Relaxed structures from a DFT study of NbAl3 (I4/mmm); D022 structure, in biaxial tension in (001)

They can include metastable forms, forms that only their symmetry keeps from distorting, and reference structures, such as a clean host or a free molecule. Many lattices were held, and may come from another functional.

The crystal (NbAl3), relaxed in r2SCAN with its biaxial tensile strain held at 0.8% and its other strains free:
{"group": "I4/mmm", "cell": {"a": 3.863, "c": 8.548}, "sites": [["Al", "2b", 0, 0, 0.5], ["Al", "4d", 0, 0.5, 0.25], ["Nb", "2a", 0, 0, 0]]}

The crystal (NbAl3), relaxed in r2SCAN with its biaxial tensile strain held at 2% and its other strains free:
{"group": "I4/mmm", "cell": {"a": 3.909, "c": 8.512}, "sites": [["Al", "2b", 0, 0, 0.5], ["Al", "4d", 0, 0.5, 0.25], ["Nb", "2a", 0, 0, 0]]}

The crystal (NbAl3), relaxed in r2SCAN with its biaxial tensile strain held at 4% and its other strains free:
{"group": "I4/mmm", "cell": {"a": 3.985, "c": 8.448}, "sites": [["Al", "2b", 0, 0, 0.5], ["Al", "4d", 0, 0.5, 0.25], ["Nb", "2a", 0, 0, 0]]}

The crystal (NbAl3), relaxed in r2SCAN with its biaxial tensile strain held at 6% and its other strains free:
{"group": "I4/mmm", "cell": {"a": 4.062, "c": 8.381}, "sites": [["Al", "2b", 0, 0, 0.5], ["Al", "4d", 0, 0.5, 0.25], ["Nb", "2a", 0, 0, 0]]}

The crystal (NbAl3), relaxed in r2SCAN with its biaxial tensile strain held at 8% and its other strains free:
{"group": "I4/mmm", "cell": {"a": 4.139, "c": 8.309}, "sites": [["Al", "2b", 0, 0, 0.5], ["Al", "4d", 0, 0.5, 0.25], ["Nb", "2a", 0, 0, 0]]}

The crystal (NbAl3), relaxed in r2SCAN with its biaxial tensile strain held at 10% and its other strains free:
{"group": "I4/mmm", "cell": {"a": 4.215, "c": 8.23}, "sites": [["Al", "2b", 0, 0, 0.5], ["Al", "4d", 0, 0.5, 0.25], ["Nb", "2a", 0, 0, 0]]}

The crystal (NbAl3), relaxed in r2SCAN with its biaxial tensile strain held at 12% and its other strains free:
{"group": "I4/mmm", "cell": {"a": 4.292, "c": 8.122}, "sites": [["Al", "2b", 0, 0, 0.5], ["Al", "4d", 0, 0.5, 0.25], ["Nb", "2a", 0, 0, 0]]}

The crystal (NbAl3), relaxed in r2SCAN with its biaxial tensile strain held at 16% and its other strains free:
{"group": "I4/mmm", "cell": {"a": 4.445, "c": 7.713}, "sites": [["Al", "2b", 0, 0, 0.5], ["Al", "4d", 0, 0.5, 0.25], ["Nb", "2a", 0, 0, 0]]}

The crystal (NbAl3), relaxed in r2SCAN with its biaxial tensile strain held at 14% and its other strains free:
{"group": "I4/mmm", "cell": {"a": 4.369, "c": 7.97}, "sites": [["Al", "2b", 0, 0, 0.5], ["Al", "4d", 0, 0.5, 0.25], ["Nb", "2a", 0, 0, 0]]}

The crystal (NbAl3), relaxed in PBEsol with its biaxial tensile strain held at 0.8% and its other strains free:
{"group": "I4/mmm", "cell": {"a": 3.856, "c": 8.546}, "sites": [["Al", "2b", 0, 0, 0.5], ["Al", "4d", 0, 0.5, 0.25], ["Nb", "2a", 0, 0, 0]]}

The crystal (NbAl3), relaxed in PBEsol with its biaxial tensile strain held at 2% and its other strains free:
{"group": "I4/mmm", "cell": {"a": 3.902, "c": 8.51}, "sites": [["Al", "2b", 0, 0, 0.5], ["Al", "4d", 0, 0.5, 0.25], ["Nb", "2a", 0, 0, 0]]}

The crystal (NbAl3), relaxed in PBEsol with its biaxial tensile strain held at 4% and its other strains free:
{"group": "I4/mmm", "cell": {"a": 3.978, "c": 8.444}, "sites": [["Al", "2b", 0, 0, 0.5], ["Al", "4d", 0, 0.5, 0.25], ["Nb", "2a", 0, 0, 0]]}

The crystal (NbAl3), relaxed in PBEsol with its biaxial tensile strain held at 6% and its other strains free:
{"group": "I4/mmm", "cell": {"a": 4.055, "c": 8.378}, "sites": [["Al", "2b", 0, 0, 0.5], ["Al", "4d", 0, 0.5, 0.25], ["Nb", "2a", 0, 0, 0]]}

The crystal (NbAl3), relaxed in PBEsol with its biaxial tensile strain held at 8% and its other strains free:
{"group": "I4/mmm", "cell": {"a": 4.131, "c": 8.305}, "sites": [["Al", "2b", 0, 0, 0.5], ["Al", "4d", 0, 0.5, 0.25], ["Nb", "2a", 0, 0, 0]]}

The crystal (NbAl3), relaxed in PBEsol with its biaxial tensile strain held at 10% and its other strains free:
{"group": "I4/mmm", "cell": {"a": 4.208, "c": 8.225}, "sites": [["Al", "2b", 0, 0, 0.5], ["Al", "4d", 0, 0.5, 0.25], ["Nb", "2a", 0, 0, 0]]}

The crystal (NbAl3), relaxed in PBEsol with its biaxial tensile strain held at 12% and its other strains free:
{"group": "I4/mmm", "cell": {"a": 4.284, "c": 8.118}, "sites": [["Al", "2b", 0, 0, 0.5], ["Al", "4d", 0, 0.5, 0.25], ["Nb", "2a", 0, 0, 0]]}

The crystal (NbAl3), relaxed in PBEsol with its biaxial tensile strain held at 14% and its other strains free:
{"group": "I4/mmm", "cell": {"a": 4.361, "c": 7.945}, "sites": [["Al", "2b", 0, 0, 0.5], ["Al", "4d", 0, 0.5, 0.25], ["Nb", "2a", 0, 0, 0]]}

The crystal (NbAl3), relaxed in PBEsol with its biaxial tensile strain held at 16% and its other strains free:
{"group": "I4/mmm", "cell": {"a": 4.437, "c": 7.65}, "sites": [["Al", "2b", 0, 0, 0.5], ["Al", "4d", 0, 0.5, 0.25], ["Nb", "2a", 0, 0, 0]]}

The crystal (NbAl3), relaxed in PBEsol with its biaxial tensile strain held at 15% and its other strains free:
{"group": "I4/mmm", "cell": {"a": 4.399, "c": 7.801}, "sites": [["Al", "2b", 0, 0, 0.5], ["Al", "4d", 0, 0.5, 0.25], ["Nb", "2a", 0, 0, 0]]}

The crystal (NbAl3), relaxed in PBEsol with its biaxial tensile strain held at 13.26% and its other strains free:
{"group": "I4/mmm", "cell": {"a": 4.332, "c": 8.011}, "sites": [["Al", "2b", 0, 0, 0.5], ["Al", "4d", 0, 0.5, 0.25], ["Nb", "2a", 0, 0, 0]]}

The crystal (NbAl3), relaxed in RPBE with its biaxial tensile strain held at 0.8% and its other strains free:
{"group": "I4/mmm", "cell": {"a": 3.905, "c": 8.656}, "sites": [["Al", "2b", 0, 0, 0.5], ["Al", "4d", 0, 0.5, 0.25], ["Nb", "2a", 0, 0, 0]]}

The crystal (NbAl3), relaxed in RPBE with its biaxial tensile strain held at 2% and its other strains free:
{"group": "I4/mmm", "cell": {"a": 3.952, "c": 8.62}, "sites": [["Al", "2b", 0, 0, 0.5], ["Al", "4d", 0, 0.5, 0.25], ["Nb", "2a", 0, 0, 0]]}

The crystal (NbAl3), relaxed in RPBE with its biaxial tensile strain held at 4% and its other strains free:
{"group": "I4/mmm", "cell": {"a": 4.029, "c": 8.554}, "sites": [["Al", "2b", 0, 0, 0.5], ["Al", "4d", 0, 0.5, 0.25], ["Nb", "2a", 0, 0, 0]]}

The crystal (NbAl3), relaxed in RPBE with its biaxial tensile strain held at 6% and its other strains free:
{"group": "I4/mmm", "cell": {"a": 4.107, "c": 8.489}, "sites": [["Al", "2b", 0, 0, 0.5], ["Al", "4d", 0, 0.5, 0.25], ["Nb", "2a", 0, 0, 0]]}

The crystal (NbAl3), relaxed in RPBE with its biaxial tensile strain held at 8% and its other strains free:
{"group": "I4/mmm", "cell": {"a": 4.184, "c": 8.418}, "sites": [["Al", "2b", 0, 0, 0.5], ["Al", "4d", 0, 0.5, 0.25], ["Nb", "2a", 0, 0, 0]]}

The crystal (NbAl3), relaxed in RPBE with its biaxial tensile strain held at 10% and its other strains free:
{"group": "I4/mmm", "cell": {"a": 4.262, "c": 8.34}, "sites": [["Al", "2b", 0, 0, 0.5], ["Al", "4d", 0, 0.5, 0.25], ["Nb", "2a", 0, 0, 0]]}

The crystal (NbAl3), relaxed in RPBE with its biaxial tensile strain held at 12% and its other strains free:
{"group": "I4/mmm", "cell": {"a": 4.339, "c": 8.238}, "sites": [["Al", "2b", 0, 0, 0.5], ["Al", "4d", 0, 0.5, 0.25], ["Nb", "2a", 0, 0, 0]]}

The crystal (NbAl3), relaxed in RPBE with its biaxial tensile strain held at 16% and its other strains free:
{"group": "I4/mmm", "cell": {"a": 4.494, "c": 7.825}, "sites": [["Al", "2b", 0, 0, 0.5], ["Al", "4d", 0, 0.5, 0.25], ["Nb", "2a", 0, 0, 0]]}

The crystal (NbAl3), relaxed in RPBE with its biaxial tensile strain held at 15% and its other strains free:
{"group": "I4/mmm", "cell": {"a": 4.456, "c": 7.964}, "sites": [["Al", "2b", 0, 0, 0.5], ["Al", "4d", 0, 0.5, 0.25], ["Nb", "2a", 0, 0, 0]]}

The crystal (NbAl3), relaxed in RPBE with its biaxial tensile strain held at 14% and its other strains free:
{"group": "I4/mmm", "cell": {"a": 4.417, "c": 8.077}, "sites": [["Al", "2b", 0, 0, 0.5], ["Al", "4d", 0, 0.5, 0.25], ["Nb", "2a", 0, 0, 0]]}
